Computed values

crystal & system & theory & remark & result \\
\hline
Sb–Hg pair (neutral atoms, isolated) & lowest-lying electronic state obtained & scalar-relativistic r2SCAN & - & energy of the highest occupied orbital at an internuclear distance of 1.5 Å -5.18 eV; energy of the highest occupied orbital at an internuclear distance of 1.6 Å -5.04 eV; energy of the highest occupied orbital at an internuclear distance of 1.8 Å -4.83 eV; energy of the highest occupied orbital at an internuclear distance of 2 Å -4.67 eV; energy of the highest occupied orbital at an internuclear distance of 2.2 Å -4.53 eV; energy of the highest occupied orbital at an internuclear distance of 2.4 Å -4.44 eV \\
amorphous Si3N4 with 4.3 NH2 and 4.3 NH per nm² & reaction N-H* + MoCl5 → N-MoCl4* + HCl at a full inhibitor layer of hexafluoroacetylacetone (enol) (bound by Hhfac + NH2* → C5HO2F6* + NH3; 1.7 per nm²), less one molecule per cell,, 1.16 nm² cell & HSE06-D3(BJ)//r2SCAN+rVV10 & not checked against measurements; its edge-sharing tetrahedra may be unusually reactive; one patch of a glass that a learned potential made; the slab has a lower form & apparent activation energy relative to the separated reactants -0.21 eV; activation energy Ea referenced to the adsorbed state 1.25 eV; TS energy on the inhibited surface relative to that on the uninhibited surface, each at its best site 1.05 eV; energy of the adsorbed products relative to the separated reactants -0.83 eV; net reaction energy with reactants and products at infinite separation -0.66 eV \\
OH-terminated amorphous SiO2 (4.1 OH nm⁻²) & MoO2Cl2 adsorbed on a full inhibitor layer of CF3COOH (bound by CF3COOH + OH* → C2O2F3* + H2O; 3.4 per nm²), A = 1.45 nm² per cell & transition-state theory on r2SCAN+rVV10 & not checked against measurements; one patch of a glass that a learned potential made; the slab has a lower form; with estimated vibrations & base-10 logarithm of the rate constant for desorption of the intact molecule in s⁻¹ at 250 °C 12.7 \\
hexagonal gallium nitride & substitutional Zn on the Ga site (Zn_{Ga}), q = -1, without phonon-carrier scattering, orientational average & r2SCAN + T-matrix and Boltzmann transport & this method missed its lab check on dopants that give free carriers; the defect's scattering is probably a little low & defect concentration for a 10% reduction in lattice thermal conductivity at room temperature 3.3e+19 cm⁻³; defect concentration for a 50% reduction in lattice thermal conductivity at room temperature 6.4e+20 cm⁻³ \\